{"formula": "BAl₆P₆Sb", "sg": "R3m, rhombohedral", "xc": "r²SCAN", "calculated band gap Eg [eV]": 0.00}
{"formula": "K₄Cd₄As₂BiSb", "sg": "I4mm, tetragonal", "case": "-1.2% biaxial strain in the (110) plane", "xc": "HSEsol", "calculated band gap Eg [eV]": 0.49}
{"formula": "Al₃CoIr₂", "sg": "P4/mmm, tetragonal", "xc": "LDA (VWN)", "calculated band gap Eg [eV]": 0.00}
{"formula": "SiH₄ (monosilane)", "sg": "C2/c, monoclinic", "xc": "HSE06+D3", "calculated band gap Eg [eV]": 7.55}
{"formula": "SnCu₆", "sg": "R3̄m, rhombohedral", "case": "+2.25% biaxial strain in the (10-10) plane", "xc": "PBEsol", "calculated band gap Eg [eV]": 0.00}
{"formula": "GeSi₅", "sg": "P3̄m1, trigonal", "xc": "GW (G0W0 from PBEsol)", "calculated band gap Eg [eV]": 0.78}
{"formula": "Nb2Mo2CN3", "sg": "P3m1", "case": "+1.2% uniaxial strain along [0001]", "xc": "PBEsol", "calculated band gap Eg [eV]": 0.00}
{"formula": "Ni₈Zr", "sg": "I4/mmm, tetragonal", "case": "no spin", "xc": "r²SCAN", "calculated band gap Eg [eV]": 0.00}